* monoclinic BaSrGeSe4 [#6]: r2SCAN mean nearest-neighbour (NN) distance of barium for a coordination number of 11 3.562 Å, mean nearest-neighbour (NN) distance of strontium for a coordination number of 11 3.542 Å
* monoclinic BaSr3Ge2Se8 [#6]: r2SCAN mean nearest-neighbour (NN) distance of barium for a coordination number of 11 3.531 Å, mean nearest-neighbour (NN) distance of strontium for a coordination number of 11 3.513 Å